Calculated properties

[r2SCAN] Ta3ZrW2 (P4/mmm, no. 123): DOS within ~0.2 eV of EF = 0.933 states/eV per atom
[HSE06] Co4Si (I4/m, no. 87), -0.5% axial strain in the [001] direction: magnetic moment per atom = 1.38 μ_B/atom
[PBEsol] Ag2SiSe3 (Cmc2_1, no. 36) (remark: doubtful): low-frequency dielectric constant = 12.3
[TM] NaRhS2 (R-3m, no. 166): hole effective mass (harmonic mean over directions) = 1.424 m₀